{"compound": "Pb5HgSe6", "space_group": "C2/m", "system": "+1.5% equibiaxial strain in (001)", "method": "DFT (PBEsol)", "energy relative to the unstrained cell [meV/atom]": 2.340, "mean in-plane stress, positive in tension [GPa]": 0.916}
{"compound": "YPt3B2", "space_group": "P6/mmm", "method": "DFT-LDA", "volume [Å³ per atom]": 13.5}
{"compound": "Ti2NbVSi4", "space_group": "Pmmm", "method": "HSE06 hybrid DFT", "density of states within about 0.2 eV of the Fermi level [states/eV per atom]": 0.328}
{"compound": "Sr4As2ClBr", "space_group": "P-1", "method": "HSE06 hybrid DFT", "lattice constant a [Å]": 8.895, "lattice constant b [Å]": 8.944, "lattice constant c [Å]": 8.968, "density [g/cm³]": 4.012, "mean distance to the nearest neighbour [Å]": 3.083, "shortest distance from Br to its first shell of neighbours [Å]": 3.190}